Calculated properties

Within rev-vdW-DF2, the band of the antisymmetric C-H stretch of CH3 bonded to Si (24 modes per cell) on α-cristobalite SiO2(101) with OSi(CH3)3 and OH surface densities of 2.4 and 2.4 nm⁻², respectively (cell covering 1.6 square nanometres) (remark: one of several forms of this termination) is found to have a bond length averaged over the stretching bonds of 1.102 Å.

The band of the N-H stretch of hydrogen-bonded NH bonded to three Al (one mode per cell) at the reacting site after the step N-H* + Hf(NEtMe)4 → N-Hf(NEtMe)3* + HNEtMe on AlN(10-10), with one NH2 on each top Al and one H on each top N (0.9 nm² cell) was studied in r2SCAN+rVV10 (remark: the product may have lower forms), where its bond length averaged over the stretching bonds equals 1.034 Å and its H···N hydrogen bond distance equals 2.10 Å.

Within rev-vdW-DF2, the band of the P-H stretch of PH2 bonded to Ge (one mode per cell) at the reacting site after the step PH3(g) → PH2* + H* (at the two atoms of one dimer (bare Ge and bare Ge)) on bare Si(001)-2×1 (cell covering 2.4 square nanometres) (remark: the product may have lower forms) is found to have a bond length averaged over the stretching bonds of 1.439 Å.

Within r2SCAN+rVV10, the band of the Si-N stretch of NH2 bonded to Si (mixed with the bend of NH bonded to two Si; motion of the slab's own bonds; one mode per cell) at the reacting site after the step N-H* + SiMe2(NMe2)2 → N-SiMe2(NMe2)* + HNMe2 on β-Si3N4(0001) (NH2: 6.0 nm⁻², NH: 6.0 nm⁻²) (cell covering 1.5 square nanometres) (remark: the product may have lower forms) is found to have a bond length averaged over the stretching bonds of 1.717 Å, a longitudinal interatomic force constant (Cartesian IFC) of the bond of 21.4 eV/Å² and a weight of the assigned motion in the band of 34 %.

The band of the antisymmetric C-O stretch of O bonded to C and Hf (one mode per cell) at the reacting site after the step OH* + CF3COOH → O2CCF3* + H2O on hydroxylated m-HfO2(-111) with 2.3 terminal and 2.3 bridging OH groups per nm² (cell covering 1.3 square nanometres) was studied in r2SCAN+rVV10 (remark: the product may have lower forms), where its bond length averaged over the stretching bonds equals 1.248 Å and its longitudinal interatomic force constant (Cartesian IFC) of the bond equals 49.3 eV/Å².

The band of the antisymmetric N-C stretch of CH3 bonded to N (mixed with the skeletal bend at Hf bonded to Ge and three N; rock of CH3 bonded to N; 3 modes per cell) at the reacting site after the step Ge-H* + Hf(NMe2)4 → Ge-Hf(NMe2)3* + HNMe2 on Ge(100)-(2×1), with one H on each dimer atom (1.3 nm² cell) was studied in PBEsol (remark: the product may have lower forms), where its bond length averaged over the stretching bonds equals 1.444 Å.

Within PBEsol, the band of the O-H stretch of OH bonded to two Al (the higher in wavenumber of 2 such; 7 modes per cell) on hydroxylated α-Al2O3(0001), with 15.3 bridging OH per nm² (1.4 nm² cell) is found to have a bond length averaged over the stretching bonds of 0.968 Å.

The band of the symmetric Mo-O stretch of O bonded to Mo and Ru (one mode per cell) at the reacting site after the step MoO2Cl2 → MoO2Cl* + Cl* on clean (0001) surface of ruthenium (cell covering 1.0 square nanometres) was studied in rev-vdW-DF2 (remark: the product may have lower forms), where its bond length averaged over the stretching bonds equals 1.789 Å.